Simulation summary

Compound  Symmetry  System  Theory  ²⁷Al quadrupolar coupling constant [MHz]  Atomic spin population (Voronoi partitioning) [electrons]
wurtzite aluminum nitride  #186  (Zn_Al + Ge_Al) complex, charge +1, spin 1/2, about C1 symmetry, nucleus: Al with 4 N at 1.86 to 1.90 Å, 1.9 Å from the atom with the most spin  DD-PBE0 on HSE06 geometries  -3.99  -0.001
α-Al2O3  R-3c  Ga on Al's site next to Ga on Al's site, charge +1, spin 1/2, about C1 symmetry, nucleus: Al with 6 O at 1.82 to 1.99 Å, 1.86 Å from the atom with the most spin  PBEsol on HSE06 geometries  -3.13  -0.004